Computed values

We ran rev-vdW-DF2 on hexagonal beryllium silicon nitride (BeSiN2) (P-6m2) and found that its near-Fermi-level density of states (DOS, window half-width ≈ 0.2 eV) is 0.102 states/eV per atom. We ran rev-vdW-DF2 on trigonal SeTe3VW (P3m1) (on the lattice of WMoSeTe3) (remark: doubtful) and found that its near-Fermi-level density of states (DOS, window half-width ≈ 0.2 eV) is 0.328 states/eV per atom and its spin polarisation of the electronic states near the Fermi level is -38.43 %. When tetragonal AsCr2Cu2P (P4mm) (+5.4% shear strain between [110] and [001]) is calculated with rev-vdW-DF2, the near-Fermi-level density of states (DOS, window half-width ≈ 0.2 eV) is 0.497 states/eV per atom, the spin polarisation of the electronic states near the Fermi level is -1.22 % and the largest local magnetic moment (spin contribution) is 2.444 μB. When rhombohedral FeMn3Si4 (R3) is calculated with r2SCAN, the near-Fermi-level density of states (DOS, window half-width ≈ 0.2 eV) is 0.367 states/eV per atom, the spin polarisation of the electronic states near the Fermi level is -47.66 % and the largest local magnetic moment (spin contribution) is 2.204 μB.